Within PBE, a (010)-oriented cotunnite-type CaH2 surface (slab thickness = 7.1 Å) is found to have an electron affinity of 1.30 eV.

Within optB88-vdW, the (11-20) surface of wurtzite MgSe (P63mc) (10.5 Å film) is found to have an electron affinity of 3.44 eV.

A 2D form of rhombohedral CdI2 (R-3m, #166) (layer count 3) was studied in PBE+D3(BJ), where its electron affinity equals 3.95 eV.

The (11-20) surface of YScAlN3 (P3m1) (9.5 Å film) was studied in PBE, where its electron affinity equals 2.18 eV.

Within PBE+D3(BJ), a 2D form of monoclinic ordered WS0.5Se1.5 (P2/m, #10) (layer count 2) is found to have an electron affinity of 3.55 eV.

Within PBE+D3, a 2D form of monoclinic ordered GaTe0.25Se0.75 (Cm, #8) (layer count 1) (remark: doubtful) is found to have an electron affinity of 3.70 eV.

Within PBEsol, a (11-20)-oriented trigonal GaBSb2 surface (P3m1, #156) (slab thickness = 4.0 Å) is found to have an electron affinity of 4.24 eV.

Within vdW-DF-cx, a (11-20)-oriented rhombohedral MgS2 surface (R-3m, #166) (slab thickness = 7.9 Å) is found to have an electron affinity of 3.97 eV.

Within PBE, a (11-20)-oriented rhombohedral In2Y3N5 surface (R-3m, #166) (slab thickness = 6.9 Å) is found to have an electron affinity of 3.08 eV.

A (110) film of HfVO4 (about 7 Å thick ({100} on the underlying tetragonal axes)) was studied in r2SCAN, where its electron affinity equals 5.10 eV.

Within PBEsol, a (11-20)-oriented trigonal CSi3 surface (P3m1, #156) (slab thickness = 6.7 Å) is found to have an electron affinity of 4.58 eV.

Within r2SCAN, a (100)-oriented tetragonal ordered Ga0.2Al0.8P surface (I-4m2, #119) (slab thickness = 7.8 Å) is found to have an electron affinity of 4.26 eV.

Within PBE, a Sb-for-S substitution in a sheet of InS (5.56% Sb doping) (remark: doubtful) is found to have an electron affinity of 5.88 eV.

a (110)-oriented chalcopyrite CdGeP2 surface (I-42d, #122) (slab thickness = 6.1 Å) was studied in PBEsol, where its electron affinity equals 4.89 eV. Experimentally, CdGeP2 (chalcopyrite, I-42d) has an electron affinity of 3.98 eV.

A 2D form of hexagonal In2SbI (P63mc, #186) (layer count 2) was studied in HSE06@PBE (remark: doubtful), where its electron affinity equals 3.75 eV.

Within PBEsol, a (11-20)-oriented trigonal ordered Mg0.5Zn0.5S0.5Se0.5 surface (P3m1, #156) (slab thickness = 6.0 Å) is found to have an electron affinity of 3.38 eV.

Within HSE06@PBE, a (110)-oriented orthorhombic Ta2O5 surface (Cmmm, #65) (slab thickness = 11.0 Å) is found to have an electron affinity of 3.44 eV. When Ta2O5 (phase not stated) is measured, the electron affinity is 3.3 eV.

Within PBE, the (10-10) surface of w-BN (P63mc) (6.6 Å film) is found to have an electron affinity of 1.26 eV. As measured, BN (cubic, F-43m) has an electron affinity of -0.3 eV.

Within r2SCAN, a (010)-oriented monoclinic AlB2N3 surface (Cc, #9) (slab thickness = 12.1 Å) is found to have an electron affinity of 2.46 eV.

Within PBE+D3(BJ), a sheet of Mo3WS4Se4 (R3m) (2 layers) (remark: doubtful) is found to have an electron affinity of 3.58 eV.

Within PBE+D3(BJ), a sheet of HfSn2S4Se2 (Cm) (1 layer) (remark: doubtful) is found to have an electron affinity of 5.63 eV.

The (11-20) surface of CsBrF6 (R-3) (11.9 Å film) was studied in r2SCAN+D3(BJ), where its electron affinity equals 4.31 eV.

Within PW91, a (010)-oriented monoclinic SnGe2SeTe2 surface (Cm, #8) (slab thickness = 6.3 Å) is found to have an electron affinity of 4.03 eV.

The (110) surface of half-Heusler LuNiSb (F-43m) (4.4 Å film) was studied in PBE, where its electron affinity equals 3.19 eV.